{"formula": "BeZnPb2As4", "sg": "P1", "xc": "PET-MAD-S 1.6 (machine-learned potential)", "formation enthalpy [eV/atom]": -0.10}
{"formula": "Y3Sc3AsSe5", "sg": "Cm", "xc": "r2SCAN", "formation enthalpy [eV/atom]": -1.91}
{"formula": "SrTiSb2", "sg": "R-3m", "xc": "r2SCAN", "formation enthalpy [eV/atom]": -0.81}
{"formula": "Ca4Ni4Ga", "sg": "C2/m", "xc": "PBEsol", "formation enthalpy [eV/atom]": -0.25}